ScCo₂Si₂ (I4/mmm), (100)-oriented surface | r2SCAN meta-GGA (remark: on (100), C next to Co and Sc, H to Co and Si) | EFS(CH₄ dissociation, adjacent fragments, r²SCAN) -0.70 eV